SevenNet-0 (machine-learned potential) gives a neutral zirconium antisite on the hafnium site (ZrHf) in HfZrAuAg intermetallic in P4mm, No. 99 (32-atom supercell, elemental reference states) a formation energy E_f of 0.16 eV.